{"compound": "NbPt8", "space_group": "I4/mmm", "system": "(001) surface, 5.9 Å film", "method": "r2SCAN+SOC", "remark": "doubtful: it includes the strain energy of another functional's geometry", "specific surface energy [J m⁻²]": 2.31}
{"compound": "Co4Ni3 intermetallic", "space_group": "Immm", "system": "(110) surface, slab thickness = 8.0 Å", "method": "DFT-r2SCAN", "specific surface energy [J m⁻²]": 2.25}
{"compound": "Ti2TaRu6Al3", "space_group": "P-3m1", "system": "(10-10) surface, 3.7 Å film", "method": "DFT-HSE06", "remark": "doubtful: it includes the strain energy of another functional's geometry", "specific surface energy [J m⁻²]": 3.01}
{"compound": "Sr2Sb2Te", "space_group": "I4/mmm", "system": "(101) surface, slab thickness = 16.6 Å", "method": "r2SCAN+SOC", "specific surface energy [J m⁻²]": 0.37}
{"compound": "ScTiSnN (scandium titanium tin nitride)", "space_group": "P63mc", "system": "(11-20) surface, slab thickness = 7.9 Å", "method": "MACE-MPA-0 (machine-learned potential)", "specific surface energy [J m⁻²]": 1.31}
{"compound": "SrIn2P2", "space_group": "R-3m", "system": "(11-20) surface, 4.1 Å film", "method": "PET-OMAD-S (machine-learned potential)", "specific surface energy [J m⁻²]": 0.67}
{"compound": "MgAu2AgAl2 intermetallic", "space_group": "P-3m1", "system": "(11-20) surface, slab thickness = 9.0 Å", "method": "HSE12", "remark": "doubtful: it includes the strain energy of another functional's geometry", "specific surface energy [J m⁻²]": 0.97}
{"compound": "NiAg2Cu4", "space_group": "R3m", "system": "(11-20) surface, 6.6 Å film", "method": "EAM (force field)", "specific surface energy [J m⁻²]": 1.35}
{"compound": "Pt2TaSe3Te3", "space_group": "Cm", "system": "(010) surface, slab thickness = 7.7 Å", "method": "DFT-PBEsol", "specific surface energy [J m⁻²]": 0.61}
{"compound": "RbSrSb (rubidium strontium antimonide)", "space_group": "P4/nmm", "system": "(100) surface, slab thickness = 8.4 Å", "method": "DFT-PBEsol", "specific surface energy [J m⁻²]": 0.41}
{"compound": "TiRuRhZn intermetallic", "space_group": "P4mm", "system": "(110) surface, slab thickness = 6.5 Å", "method": "PET-MAD-S 1.6 (machine-learned potential)", "specific surface energy [J m⁻²]": 2.26}
{"compound": "Gd2B3C2", "space_group": "Cmmm", "system": "(010) surface, slab thickness = 13.6 Å", "method": "DFT-PBEsol", "specific surface energy [J m⁻²]": 3.38}